Calculated properties

[HSE06] Zr2SnSe6 in P-31m: calculated energy gap = 0.47 eV
[r²SCAN] KAsO₃ in I4₁32: calculated energy gap = 3.67 eV